First-principles data

Formula	Space group	Case	Method	Remark	Result
MgHgS2	P3m1, no. 156	-	PBEsol	-	minimum optical phonon frequency ω_min at the Γ point (imaginary modes negative) 23.36 cm⁻¹
Sc2Zn	Cmcm, no. 63	-	SOGGA	-	formation enthalpy -0.24 eV per atom
Sr4AsP	Cmcm, no. 63	-	LDA	-	atomic volume 29.5 Å³/atom
AuAlS2	C2/c	+1.5% biaxial strain in the (001) plane	SCAN	-	calculated min. direct gap 1.436 eV
PtBiTe	Pmn21, no. 31	ε_[001] = +1.6%, uniaxial	r2SCAN	without LO-TO splitting	maximum zone-center phonon frequency (no LO-TO splitting) 154 cm⁻¹
CaCd4Se4Te	Cm	-	PBEsol	-	atomic volume 24.0 Å³/atom
SiGe7	I-42m, no. 121	-	BEEF-vdW	-	atomic volume 23.7 Å³/atom
LiScC	F-43m, no. 216	ε_[111] = +1%, uniaxial	PBE0	-	calculated min. direct gap 2.345 eV
BaSrSn2Te4	P2/m, no. 10	-	GW (G0W0 from HSE06)	-	calculated min. direct gap 1.897 eV
LaYSbO2	I4mm, no. 107	-	PBEsol	-	DOS within ~0.2 eV of E_F 0.154 states/eV per atom; Drude plasma energy ħω_p averaged over directions 4.310 eV; bare in-plane plasma frequency ω_p,ab 5.275 eV; Drude plasma energy ħω_p along the c axis 0.292 eV; directionally averaged resistivity–mean free path product 25.84 10⁻¹⁶ Ω m²; product of resistivity and electron mean free path in the ab plane 17.25 10⁻¹⁶ Ω m²
Pt5AlSi	P4/mmm, no. 123	-	LDA (VWN)	-	DOS within ~0.2 eV of E_F 0.468 states/eV per atom
Nb3B4	Immm, no. 71	under +3% shear between [010] and [001]	PET-OMat-S (machine-learned potential)	-	strain-induced change in total energy 6.537 meV/atom; shear stress 6.565 GPa